First-principles data

tetragonal Al₂Pt₂La (space group No. 129), (100) slab by GGA-PBEsol -> surface formation energy 1.33 J/m^2
monoclinic Nb₃BiO₉ (space group No. 11) by HSE -> volume per atom 12.9 A^3/atom
Ti2MoIn (space group Fm-3m) by a learned potential, on slabs that it relaxed and DFT didn't -> Wulff-averaged surface energy from slabs optimized by a machine learning interatomic potential without DFT relaxation 2.24 J/m^2, area fraction of the dominant facet family in the Wulff shape (MLIP-relaxed slabs, no DFT relaxation) 61 %, Wulff shape flatness (MLIP-relaxed slabs, no DFT relaxation) 1, elongation of the Wulff construction from slabs optimized with a machine learning interatomic potential but not with DFT 1, Wulff shape sphericity (MLIP-relaxed slabs, no DFT relaxation) 0.96
cubic CoV (space group No. 221), double counting: fixed, kelvin: 600 by r2SCAN+DMFT at 600 K with a fixed double counting -> magnetic-ion contribution to the states at the poorer edge of the DMFT gap (0 if there is no gap or a wide band sets it) 0.00 %
rhombohedral ordered GeTe₀.₂₅Se₀.₇₅ (space group No. 160), point defect Hᵢ by the study of a defect (r2SCAN+rVV10, against HSE06's band edges) -> defect formation energy E_f (E_F at midgap, most favorable chemical potentials) 1.48 eV
Ti3AsN (space group Cmcm) by GGA-PBEsol -> formation energy from the elements -1.39 eV atom⁻¹
Mg3Se2S (space group Cc) by r²SCAN -> formation energy from the elements -1.52 eV atom⁻¹
orthorhombic zinc monoantimonide, (100) slab by r²SCAN -> surface formation energy 0.42 J/m^2
PdZnIn (space group Pnma), (101) surface by r²SCAN -> r2SCAN energy change on adsorption of H₂O without dissociation -0.45 eV
orthorhombic IrMgO₄ (space group No. 65) by r²SCAN -> shear elastic modulus 78 GPa, Young's modulus E 202 GPa
cubic SnZr₃O₈ (space group No. 215) by G₀W₀@r2SCAN (with r2SCAN's spin-orbit coupling added) -> calculated spin-orbit-corrected G0W0 minimum direct gap 6.12 eV, calculated ΔE_g (direct minus fundamental, SOC-corrected G0W0) 0.05 eV
triclinic Ga₁₁O₁₅N (space group No. 1) by r²SCAN -> calculated E_g 2.48 eV